First-principles data

According to HSE06 ΔSCF on r2SCAN+rVV10 geometries, a Si atom (in SiH3; bonded to 3 H, and to N of the surface) of reacted Si2H6 (split into H5NSi (with NH2 from the slab, with no bond to the surface) and SiH3 (on Si)) on Si(100)-2×1 surface saturated with H–Si–Si–NH₂ dimers, all oriented the same way within a row (surface concentration Γ = 0.85 nm⁻²) (remark: not checked against measurements; other products may be lower) has a core-level Si 2p3/2 binding-energy shift (relative to Si bonded to 3 H and Si in gaseous Si2H6) of -1.15 eV. At the r2SCAN ΔSCF on r2SCAN+rVV10 geometries level, a Si atom (in C4H13N2Si; bonded to H and 2 N, and to O of the surface) of the adsorbed product of the step O-H* + SiH(NMe2)3 → O-SiH(NMe2)2* + HNMe2 on hydroxylated wurtzite ZnO(101̄0) (OH_t 3.0 nm⁻², OH_br 3.0 nm⁻², H₂O 3.0 nm⁻²) (surface concentration Γ = 0.75 nm⁻²) (remark: not checked against measurements; the product may have lower forms) shows a core-level Si 2p3/2 binding-energy shift (relative to Si bonded to H and 3 N in gaseous SiH(NMe2)3) of -0.43 eV, an initial-state part of the Si 2p3/2 shift (relative to Si bonded to H and 3 N in gaseous SiH(NMe2)3) of 0.39 eV and a final-state (screening) part of the Si 2p3/2 shift (relative to Si bonded to H and 3 N in gaseous SiH(NMe2)3) of -0.82 eV.